When the (110) surface of LiTlHgTe2 in C2/m (8.6 Å film) is calculated with r2SCAN+SOC, the CBM depth below vacuum is 3.64 eV.
When the (11-20) surface of RbK3Na2As2 in P3m1 (13.3 Å film) is calculated with PBEsol, the CBM depth below vacuum is 2.74 eV.
We ran LDA on the (110) surface of SiN2 in Pa-3 (9.4 Å film) and found that its CBM depth below vacuum is 5.14 eV.
We ran PBEsol on a (11-20)-oriented surface of Ca2NCl (calcium nitride chloride) in P6_3/mmc, #194 (5.4 Å film) and found that its CBM depth below vacuum is 2.12 eV.
When a sheet of SnBr2 in P-3m1 (2 layers) is calculated with MS2, the CBM depth below vacuum is 4.17 eV.
When a (1 0 0)-oriented surface of CuInTe2 (copper indium ditelluride) in Pmn2_1, #31 (11.0 Å film) is calculated with HSE06, the CBM depth below vacuum is 3.88 eV.
We ran PBEsol on a (11-20)-oriented HgMgTe2 surface in R3m, #160 (6.9 Å film) and found that its CBM depth below vacuum is 3.98 eV.
We ran PBEsol on a (11-20)-oriented Ti2Fe3Sb2 surface in R3m, #160 (4.2 Å film) and found that its CBM depth below vacuum is 4.04 eV.
When a (0 1 0)-oriented Ca2ZnO3 surface in Immm, #71 (14.0 Å film) is calculated with vdW-DF3-opt2, the CBM depth below vacuum is 2.22 eV.
We ran HSE06 on a (11-20)-oriented In5NP2Sb2 surface in R3m, #160 (4.2 Å film) and found that its CBM depth below vacuum is 3.47 eV.
We ran optB88-vdW on an isolated sheet of YHBrI in P6_3mc, #186 (2 layers) (remark: doubtful) and found that its CBM depth below vacuum is 2.82 eV.
When a (1 0 0)-oriented Sc3AuO6 surface in P-1, #2 (12.7 Å film) is calculated with r2SCAN, the CBM depth below vacuum is 3.54 eV.
We ran HSE12s on a (0 1 0)-oriented YAsSe surface in Pnma, #62 (7.7 Å film) and found that its CBM depth below vacuum is 4.68 eV.
We ran PBEsol on a (11-20)-oriented KBiSe2 surface in R3m, #160 (4.2 Å film) and found that its CBM depth below vacuum is 2.51 eV.
When a (0 1 0)-oriented Ga4AlAs5 surface in Cm, #8 (4.0 Å film) is calculated with r2SCAN+D3(BJ), the CBM depth below vacuum is 3.59 eV.
We ran PBEsol on a (1 0 0)-oriented MgZnO2 surface in P-4m2, #115 (4.9 Å film) and found that its CBM depth below vacuum is 3.57 eV.